{"formula": "YSc2Te", "sg": "Cmcm", "xc": "PBEsol", "bulk modulus [GPa]": 68}
{"formula": "GaS", "sg": "R-3m", "case": "(0001) slab", "xc": "r²SCAN+rVV10", "ionization potential [eV]": 6.13, "observed": "GaS (P63/mmc): ionisation energy = 6.5 eV"}
{"formula": "Ga7MoSi8O28", "sg": "P1", "xc": "HSE06", "calculated band gap [eV]": 2.88}
{"formula": "HfZrN2", "sg": "R-3m", "xc": "r²SCAN", "density [g/cm³]": 10.45, "energy above competing phases [meV/atom]": 49, "cohesive energy [eV/atom]": 7.35, "states at Fermi level [per eV per atom]": 0.31}
{"formula": "Sr7CaAl16Si16O64", "sg": "P-3", "xc": "r²SCAN", "volume [Å³/atom]": 13.6}
{"formula": "Tl2Pb2Te3", "sg": "C2/c", "case": "(001) slab", "xc": "r²SCAN+rVV10", "remark": "perhaps lowered by a distortion", "surface energy [J/m2]": 0.30}
{"formula": "AlMoO3", "sg": "P2_1/m", "case": "(001) slab", "xc": "r²SCAN+U+rVV10", "surface energy [J/m2]": 0.75}
{"formula": "RbCaSb", "sg": "P4/nmm", "xc": "r²SCAN", "formation energy [eV/atom]": -1.00}
{"formula": "Ca3Ni4V(SO4)8", "sg": "C2/m", "xc": "r²SCAN+U", "bulk modulus [GPa]": 74}
{"formula": "SrAg2GeS4", "sg": "I222", "case": "neutral S vacancy, S-rich", "xc": "r²SCAN", "formation energy [eV]": 1.79}
{"formula": "Ta4Nb8O28BrF3", "sg": "Cmmm", "case": "(021) surface", "xc": "r²SCAN", "remark": "perhaps lowered by a distortion", "surface energy [J/m2]": 0.53}
{"formula": "Zn3N4Te", "sg": "Pmn2_1", "xc": "r²SCAN", "shear modulus [GPa]": 71, "Young's modulus [GPa]": 184}